Calculated properties

When CsNaCuS3 [C2, #5] is calculated with r2SCAN, the formation energy is -0.79 eV atom⁻¹.

We ran r²SCAN+rVV10 on tungsten trifluoride [P63/mcm, #193] (no spin) and found that its formation energy is -1.72 eV atom⁻¹.

When Hg3CdSb4 [P21, #4] (no spin) is calculated with r2SCAN, the formation energy is 0.00 eV atom⁻¹.

When WOCl3 [P-1] is calculated with r²SCAN+rVV10, the formation energy is -1.48 eV atom⁻¹. Experiment gives WOCl3 (phase not stated) a formation enthalpy of -694.1 kJ/mol, or -1.439 eV/atom (single crystal).

When HfMoCr [Imma, #74] (no spin) is calculated with r2SCAN, the formation energy is -0.01 eV atom⁻¹.

When MnHfF6 [Cmcm, #63] is calculated with r²SCAN+U, the formation energy is -3.62 eV atom⁻¹.

We ran PBEsol on Cs3Cr2F12 [R3m, #160] and found that its formation energy is -2.66 eV atom⁻¹.

When OsTeS [P213] is calculated with vdW-DF3-opt2, the formation energy is -0.20 eV atom⁻¹.

When Tl2MnSe4 [I-4, #82] is calculated with r2SCAN, the formation energy is -0.44 eV atom⁻¹.

We ran r2SCAN on V3Ni3Sb2Te [P3m1, #156] and found that its formation energy is -0.18 eV atom⁻¹.

When Ge2Te3 [R3, #146] is calculated with r²SCAN+rVV10, the formation energy is 0.02 eV atom⁻¹.

We ran PBE on beta-sodium hexafluoroaluminate [Fm-3m, #225] and found that its formation energy is -3.06 eV atom⁻¹. When Na3AlF6 (cryolite, P21/c) is measured, the formation enthalpy is -3318 kJ/mol (298 K).

When 1T-vanadium diselenide is calculated with r²SCAN+rVV10, the formation energy is -0.85 eV atom⁻¹.

We ran r2SCAN on LaMnC [P4/nmm, #129] and found that its formation energy is -0.16 eV atom⁻¹.

When GdMg3 [Pm-3m, #221] is calculated with r2SCAN, the formation energy is -0.12 eV atom⁻¹.

When cesium trifluoride [P4/mmm, #123] is calculated with r²SCAN+rVV10, the formation energy is -1.54 eV atom⁻¹.

We ran r2SCAN on LiAuB2S5 [C2221, #20] and found that its formation energy is -0.56 eV atom⁻¹.

We ran r2SCAN on La10Pb3I4 [P31m] and found that its formation energy is -0.92 eV atom⁻¹.

When La2Cu6Zn11 [R-3m] is calculated with r2SCAN, the formation energy is -0.23 eV atom⁻¹.

We ran r2SCAN on Ag4WO4 [F-43m] and found that its formation energy is -1.00 eV atom⁻¹.

When dimanganese phosphide [P4/nmm, #129] is calculated with r2SCAN, the formation energy is -0.55 eV atom⁻¹.

When potassium hydroxide [I4/m, #87] is calculated with PBE, the formation energy is -1.28 eV atom⁻¹. When KOH (monoclinic, P21/m) is measured, the formation enthalpy is -424.7 kJ/mol, or -1.467 eV/atom (298.15 K).

When Na2Bi2Ga2O7 [P-3, #147] is calculated with r2SCAN, the formation energy is -1.72 eV atom⁻¹.

When zirconia [C2/c, #15] is calculated with PBE, the formation energy is -3.38 eV atom⁻¹. In the lab, ZrO2 (phase not stated) shows a formation enthalpy of -1100 kJ/mol, or -3.7 eV/atom (293 K).

We ran PBEsol on MnHg8O [C2/m, #12] and found that its formation energy is -0.23 eV atom⁻¹.

We ran r²SCAN+rVV10 on AgLaI [P-3m1, #164] and found that its formation energy is -0.88 eV atom⁻¹.

We ran r²SCAN+U on CsMnO2 [I-42d, #122] and found that its formation energy is -1.80 eV atom⁻¹.

We ran r²SCAN+U on NiMnF8 [C2/m] and found that its formation energy is -1.90 eV atom⁻¹.

We ran r2SCAN on Tb3Ni2Sb2As [R3m, #160] and found that its formation energy is -1.11 eV atom⁻¹.

We ran r2SCAN on EuRe2Al4 [I4/mmm, #139] and found that its formation energy is -0.34 eV atom⁻¹.

When Sm2Mo2O7 [Fd-3m, #227] is calculated with r2SCAN, the formation energy is -2.88 eV atom⁻¹.

When YCuSn [P63/mmc, #194] is calculated with r2SCAN, the formation energy is -0.60 eV atom⁻¹.